Simulation summary

At the DFT (r2SCAN) level, Cr hopping between interstitial positions in Ta (P4₂/mnm) (remark: not checked against measurements) shows a solution energy at the highest saddle point, relative to bulk Cr of 4.01 eV.
At the r2SCAN+rVV10//rev-vdW-DF2 level, the reaction (CH3)2NNH2* → N(CH3)2* + NH2* on Ru(0001) precovered with 1.3 dmpd per nm² (1.59 nm² cell, dmpd: 2,4-dimethylpentadienyl) (remark: the same calculation in rev-vdW-DF2 missed its lab check on clean surfaces' barriers) shows an activation energy (E_a) relative to the adsorbed reactant state of 0.46 eV.
At the binary-encounter-Bethe (BEB) theory on G0W0 levels//ωB97X-D3(BJ) level, gaseous Sc(NH2)3 (name: triamidoscandium) (remark: not checked against measurements) shows a total ionization cross section at an incident electron energy of 10 eV of 0.348 Å², a total ionization cross section at an incident electron energy of 12 eV of 1.23 Å², a total ionization cross section at an incident electron energy of 15 eV of 2.94 Å², a total ionization cross section at an incident electron energy of 20 eV of 5.80 Å², a total ionization cross section at an incident electron energy of 30 eV of 9.46 Å² and a total ionization cross section at an incident electron energy of 50 eV of 12.4 Å².
According to HSE06 ΔSCF on r2SCAN+rVV10 geometries, a surface Cu atom (bonded to O; 1.1 Å below the adsorbate-free surface's top heavy atom; one of 2 alike) beside reacted NF3 (split into NO (with O from the slab, with no bond to the surface) and 3 × F (on Cu)) on bare Cu2O(111) (coverage 0.81 per nm²) (remark: its lab check passed, but had no case like this; another termination may be more stable; the surface is metastable, as it has a lower form; includes a rearrangement of the slab; other products may be lower; less sure, as electrons probably drifted into a level that the hole pulls down; less sure for a transition metal in a compound) has a Cu 2p3/2 BE shift from the substrate signal of -0.02 eV.
At the HSE06//r2SCAN+rVV10 level, the removal of one surface atom as SiF3(g) on initially bare 4H-SiC(11-20) after adsorption of 11.2 F per nm² (surface area of 1.07 nm² per cell) (remark: not checked against measurements; a rebuilt layer, which a real surface needn't reach; an upper bound) shows a removal energy of the most easily removed site found, with surface species providing any ligands of 3.58 eV.
At the RPBE//rev-vdW-DF2 level, SiH₂I₂* ⟶ SiHI₂* + H* on a 6.3 nm⁻² I-precovered, Si-terminated PtSi(011) surface (b < a < c) (in-plane cell area 1.58 nm²) (remark: the surface itself rearranges) shows a reverse reaction barrier with respect to separately adsorbed products of 1.22 eV.
According to r2SCAN+rVV10, initially bare rutile TiO2(110), after adsorbing 3.5 HBr per nm² (1.15 nm² cell) (remark: a rebuilt layer, which a real surface needn't reach; sensitive to the slab's thickness) has a number of back bonds broken in the simulation cell of 3.
According to hybrid DFT (HSE06), a P-for-Si substitution paired with a Zr monovacancy (P_Si–V_Zr) in zircon (ZrSiO₄) (charge 0, spin 1/2, about C1 symmetry, nucleus: Zr with 8 O at 1.97 to 2.38 Å, 2.38 Å from the atom with the most spin) (remark: this charge is never the stable one; the isotropic part is numerically unsure by about 3 MHz; the isotropic part lacks core polarization) has an isotropic ⁹¹Zr HFCC of 7.43 MHz.